Calculated properties

| Compound | Space group | System | Method | Remark | Result | lab value |
|---|---|---|---|---|---|---|
| RbZn₄As₃(001) surface | #123 | - | the study of adsorption in HSE06 (starting from r2SCAN's structures) | at this coverage | DFT-HSE06 adsorption energy of atomic hydrogen 1.628 eV; HSE06 adsorption energy of H relative to that of CO 1.73 eV | - |
| GdAl3 | Pm-3m | - | r²SCAN | - | modulus of rigidity (G) 72 GPa; elastic modulus (E) 166 GPa | - |
| LaPd₂Ga | #33 | - | r²SCAN | - | net magnetic moment μ 0.00 μB/atom | - |
| ZnHfB₄C₁₆N₁₆ | #164 | - | r2SCAN+rVV10 | - | average volume per atom 14.9 Å³/atom | - |
| Tc₂Fe₃Al₄(0001) surface | #164 | - | r²SCAN | - | vacuum work function 4.37 eV | - |
| Mg3ZnO4 | Pm-3m | - | r²SCAN | - | net magnetic moment μ 0.00 μB/atom | - |
| K₂MgO₂ | #72 | - | r²SCAN | - | heat of formation -1.89 eV/atom | - |
| Zr₃Ag₄ | #139 | - | r²SCAN | - | average volume per atom 19.5 Å³/atom | - |
| Ba7SrCu16O16 | I-42m | - | r2SCANh | - | mass density 5.95 g/cc; E_compound − E_competing phases 4 meV per atom | - |
| ScSiSe₃ | #162 | - | derived from HSE06, and from the study of doping limits (r2SCAN+rVV10, against HSE06's band edges) | - | energy difference between the n-type and p-type doping limits 1.69 eV | - |
| Pb₁₅CdTe₁₆(211) surface | #229 | - | r²SCAN | - | surface energy per unit area 0.34 J/m2 | - |
| V₄₀Si₂₄O | #12 | non-spin-polarized | r²SCAN | - | average volume per atom 12.7 Å³/atom | - |
| TiTa₂Fe₈Al | #156 | - | r²SCAN | - | modulus of rigidity (G) 94 GPa; elastic modulus (E) 236 GPa | - |
| Ta₂Te₃ | #12 | - | r2SCAN+D4 | - | K_0 39 GPa | - |
| GdRhTe | #62 | - | r²SCAN | - | mass density 9.80 g/cc; E_compound − E_competing phases 108 meV per atom; cohesive energy E_c 5.01 eV/atom; total DOS at the Fermi energy 0.18 per eV per atom | - |
| Ba₂TiO₄ | #139 | - | r2SCAN+rVV10 | - | K_0 120 GPa | - |
| LaIrSi | #198 | - | r²SCAN | - | net magnetic moment μ 0.00 μB/atom | - |
| Pd₅SnP(001) surface | #123 | - | r²SCAN | - | surface energy per unit area 1.29 J/m2 | - |
| ilmenite NaSbO3 | R-3 | - | r2SCAN+rVV10 | - | net magnetic moment μ 0.00 μB/atom | - |
| Mg₃MoO₆ | #146 | - | r²SCAN | - | single-particle level of the hole polaron measured from the VBM 2.06 eV; STH binding energy 0.896 eV | - |
| LaNi4Bi12 | Im-3 | - | r2SCAN+rVV10 | - | average vacancy-set energy 0.96 eV | - |
| Ti₇Ta₈SnC₁₆(013̄) surface | #2 | - | r²SCAN | - | surface energy per unit area 1.59 J/m2 | - |
| LiGdTe₂(0001) surface | #166 | - | r2SCAN+rVV10 | - | surface energy per unit area 0.34 J/m2 | - |
| Zr5AlSb3 | P63/mcm | - | r²SCAN | - | heat of formation -0.80 eV/atom | - |
| pyrochlore Sc2Si2O7 | Fd-3m | interstitial Li | r2SCAN, against HSE06's band edges | - | donor ionization energy 0.90 eV; deepest defect level measured from the nearest band edge 0.90 eV | - |
| CaCl2-type CaBr₂ | #58 | non-spin-polarized | r²SCAN | - | mass density 3.36 g/cc; cohesive energy E_c 3.89 eV/atom | CaBr2 (Pnnm): density 3.353 g/cm³ (given as specific gravity), cohesive energy 263.8 kcal/mol, or 3.813 eV per atom (298 K) |
| SmIrIn₂(010) surface | #63 | - | r²SCAN | on (010), O next to Sm, H to Ir | dissociation barrier of adsorbed H₂O (r2SCAN) 0.35 eV; H₂O dissociated-state energy with the fragments next to each other (r2SCAN meta-GGA) -1.99 eV; r2SCAN transition-state energy for H₂O dissociation -0.473 eV | - |
| KSi₃As₃ | #55 | - | r²SCAN | - | mass density 3.23 g/cc; E_compound − E_competing phases -54 meV per atom; cohesive energy E_c 3.68 eV/atom | - |
| Yb₂O₃(110) surface | #206 | - | r²SCAN | - | surface energy per unit area 1.38 J/m2 | - |
| τ-Zr(HPO₄)₂ | - | - | r²SCAN | - | average volume per atom 13.3 Å³/atom | - |
| NaAg₈Al₄ | #139 | - | r2SCAN+rVV10 | - | modulus of rigidity (G) 36 GPa; elastic modulus (E) 96 GPa | - |
| HfW2O8 | C2/c | - | HSE06 with spin-orbit coupling where it matters, over all directions | - | average electron effective mass 1.57 m₀ | - |